Simulation summary

Within r2SCAN+rVV10, YScMn$_2$CSi$_2$ (No. 8) is found to have a net magnetization of 0.45 μB per atom.
Within HSEsol, Ba3EuTi4O10 (I4/mmm) is found to have a net magnetization of 0.41 μB per atom.
The (11$\bar{2}$0) surface plane of Ru$_2$Rh$_2$Co$_3$ (No. 160) (5.2 Å thick film) was studied in vdW-DF2, where its net magnetization equals 0.89 μB per atom.
Within r2SCAN, the (10$\bar{1}$0) surface plane of Fe$_5$Sn (No. 164) (10.6 Å thick film) is found to have a net magnetization of 2.26 μB per atom.
Within r2SCAN, Ta3Mo2Fe (P4/mmm) is found to have a net magnetization of 0.16 μB per atom.
The (10-10) surface of Mg2FeGa3 (P63/mmc) (13.5 Å film) was studied in LDA, where its net magnetization equals 0.18 μB per atom.
Within PBEsol, the (101) surface plane of CaCoF$_4$ (No. 88) (9.4 Å thick film) is found to have a net magnetization of 0.50 μB per atom.
VCrFe$_4$Pt$_{18}$ (No. 139) was studied in PBEsol (remark: not the ground state), where its net magnetization equals 0.89 μB per atom.
A slab model of the (100) surface of ordered Hf$_{0.5}$Ti$_{0.5}$C (thickness ≈ 10 Å, indexed as {110} in the underlying cubic cell, Cr substituted for the outermost Ti) was studied in HISS, where its net magnetization equals 0.16 μB per atom.
U$_2$Ir$_2$Sn (No. 127) was studied in LDA, where its net magnetization equals 0.31 μB per atom.
SrCeI$_4$ (No. 15) was studied in PBEsol, where its net magnetization equals 0.23 μB per atom.
Within r2SCAN, TaNb3Mn2Ru6 (I4mm) is found to have a net magnetization of 0.77 μB per atom.
Within r2SCAN, Pt$_4$NiGa (No. 65) is found to have a net magnetization of 0.23 μB per atom.
Within PBEsol, the (001) surface of MnSe2O5 (C2/c) (7.6 Å film) is found to have a net magnetization of 0.62 μB per atom.
Within PBEsol, the (010) surface plane of K$_2$VCl$_3$F (No. 71) (9.8 Å thick film) (remark: not the ground state) is found to have a net magnetization of 0.43 μB per atom.
Within PBEsol, the (11$\bar{2}$0) surface plane of ZnReF$_6$ (No. 148) (7.8 Å thick film) is found to have a net magnetization of 0.38 μB per atom.